According to DFT-r2SCAN, the (1 0 0) surface plane of olivine Mg2GeO4 has a surface energy of 1.14 J/m2. At the DFT-r2SCAN level, the (111) surface of HfV47N24 in Cm shows a surface energy of 2.83 J/m2. According to DFT-r2SCAN, the (1 0 0) surface plane of Hf6Fe16Si7 in #225 has a surface energy of 2.18 J/m2. According to DFT-r2SCAN, the (201) surface of CoIr2Te6 in C2/m has a surface energy of 0.51 J/m2.